* wurtzite AlN, Zn-on-Al substitution neighboring a H interstitial, in its lowest form at each charge: HSEsol (remark: not checked against measurements) relaxation volume (charge 0) 7.9 Å³, slope of the formation energy with tensile biaxial strain in the (001) plane (charge 0) -108 meV/%, slope of the formation energy with tensile strain under uniaxial stress along [100] (charge 0) -38 meV/%
* a-InGaZnO4 model prepared by cooling at 3 K/ps, In atom (neighbours O at 2.07, 2.11, 2.12, 2.16 and 2.19 Å; nearest metal Zn at 2.97 Å; 4.34 Å from the defect) at an O vacancy (charge +1; the missing O was bonded to 1 In, 1 Ga and 2 Zn; nearest metals Ga at 1.6 Å, In at 2.1 Å, Zn at 2.5 Å, Zn at 2.5 Å and Zn at 3.7 Å): LAK on r2SCAN geometries (remark: not checked against measurements; a learned potential made the glass; the isotropic part lacks core polarization; this form is never the stable one in HSE06) isotropic ¹¹⁵In hyperfine coupling 85.0 MHz, principal ¹¹⁵In hyperfine value (smallest in size) 81.0 MHz, principal ¹¹⁵In hyperfine value (middle in size) 82.0 MHz, principal ¹¹⁵In hyperfine value (largest in size) 91.0 MHz
* first transition state in the aqueous cleavage of the Si-O bond of SiF3-OSi(CH3)3 (a cluster model of a silylated oxide or low-k film) by HF with H3O⁺, 3 further explicit waters, etchant at 1 mol/L, its parts already together, associative path; at this point: Si-F forms and H transfer: ωB97M-V/SMD//B3LYP-D4 Si-O Wiberg bond order (bond to the leaving group) 0.77, intrinsic atomic orbital charge on the central Si 2.07 e, intrinsic atomic orbital charge on the leaving O -1.00 e, Si-F Wiberg bond order (forming bond) 0.20
* cubic Cu3Au [Pm-3m], APB on (001), with a shift of 1/2[110]: r2SCAN meta-GGA (remark: this method missed its lab check) fault energy 26.7 mJ/m²
* gas-phase reaction ZnCpMe → ZnMe + Cp: r2SCAN-D4//PBE0-D3(BJ) (remark: not checked against measurements) bond dissociation enthalpy at 298 K 286.5 kJ/mol
* hexagonal GeO2, Ru-on-Ge substitution: HSE06 hybrid DFT (remark: less sure for a partly filled d or f shell; a charge may not be stable; the host's gap may be too narrow) transition level above valence band (-1/-2) 5.62 eV, transition level below conduction band (-1/-2) 0.23 eV
* F-covered monoclinic HfO2(-111), 18.3 F atoms/nm², ligand transfer F* + Al(C2H5)3 → C2H5* + AlF(C2H5)2, which hands C2H5 to a top Hf atom (originally bonded to 5 F and 3 O), 1.31 nm² cell: r2SCAN+rVV10 (remark: this method missed its lab check on barriers; a higher saddle may lie on the way; the starting site has a lower form; the surface is metastable, as it has a lower form) activation barrier (from the adsorbed state) 0.46 eV, transition-state energy (relative to the separated reactants) -0.52 eV, reverse barrier (from the adsorbed products) 0.96 eV, overall barrier (largest rise from any state to a later one, desorption included) 1.63 eV
* gas-phase reaction Al(N(CH3)2)2F → Al(N(CH3)2)2 + F: a collision-limit estimate on ωB97M(2)//PBE0-D3(BJ) with Lindemann falloff (remark: not checked against measurements) log10 of an upper bound on the rate constant in s⁻¹ (300 °C, in 100 Pa of N2) -42.8